With r2SCAN+D3(BJ), we obtain for Cl3Sn [C2/m] (at 6 gigapascals) (remark: doubtful: the cells may differ in a second way, such as a distortion that only some of them made, so their differences needn't come from the stated change) a V/N of 23.4 Å3/atom.

With PBEsol, we obtain for AsF4K [C2] a Debye characteristic temperature from elastic data of 201.0 K.

With HSE06, we obtain for thortveitite-type indium disilicate a computed energy band gap of 4.75 eV.

With r2SCAN, we obtain for CsNaSe4Y2 [P-6m2] a crystallographic density D_x of 4.615 g/cc, an average nearest-neighbor distance ⟨d_NN⟩ of 2.995 angstrom, a unit-cell edge length a of 4.175 angstrom, a c-axis lattice parameter of 15.48 angstrom and a mean distance d_avg of the 6 nearest atoms from the Na site of 3.095 angstrom.

With PBEsol, we obtain for Mg2SiO4 [Fd-3m] (-3.6% biaxial strain in the (001) plane, other dimensions held) a total (electronic + ionic) dielectric constant of 7.1. Measurements on unstrained Mg2SiO4 (forsterite, orthorhombic, Pnma) find a static permittivity of 6.2.

With PET-OMAD-S (machine-learned potential), we obtain for HfS4Sn [Pnc2] a formation energy per atom of -0.87 eV atom⁻¹.

With optB86b-vdW, we obtain for CaCuO2 [P4/mmm] a V/N of 11.7 Å3/atom.

Calculations on ScTa3Ag4 [I4mm] with HSE06 (remark: without LO-TO splitting) yield a top zone-centre optical mode of 252 cm⁻¹.